Formula, Symmetry, Case, Functional, Result, observed
Cu3Ta7O19, P63/m, -, r2SCAN+U, total magnetic moment per atom 0.00 μ_B/atom, -
MgAgAs-type ScAuSn, -, (100) surface plane, DFT-r2SCAN, surface energy σ 1.34 J m-2, -
delta-lanthanum metaborate, -, -, DFT-r2SCAN, mass density 4.88 g/cm3; energy above the convex hull of competing phases 2 meV per atom; cohesive energy 6.94 eV atom⁻¹, "LaB3O6 (monoclinic, C2/c): density = 4.18 g/cm³ (single crystal)"
Ra2U2O7, "Fd-3m, cubic", -, r2SCAN+U, mass density 8.73 g/cm3; energy above the convex hull of competing phases 97 meV per atom, -